DFT results

When LiNbWO6 in R3, #146 is calculated with HSE06, of the electrons alone, at long wavelengths, the optical birefringence is 0.089 and the real part of the refractive index is 2.160.
We ran r²SCAN, of the electrons alone, at long wavelengths on Na2CaSnTe4 in I-42m, #121 and found that its optical birefringence is 0.049 and its real part of the refractive index is 2.724.
We ran r²SCAN, of the electrons alone, at long wavelengths on LiGeBr3 in Pnma, #62 and found that its optical birefringence is 0.062 and its real part of the refractive index is 2.102.
When bismuth(III) bromide (BiBr3) in P2_1/c, #14 is calculated with r²SCAN, of the electrons alone, the optical birefringence is 0.405 and the real part of the refractive index is 2.305.